With HSE06, we obtain for Ag4 Ge2 Hg1 S7 (Cc) a calculated least direct gap of 1.73 eV.

Calculations on Al4Bi3As (P-43m) (temperature: 900, bands: hse06, carriers: electrons, doping: 19) with strained cells' levels (r2SCAN, without spin-orbit coupling) yield an electrons' deformation potential of 5.9 eV.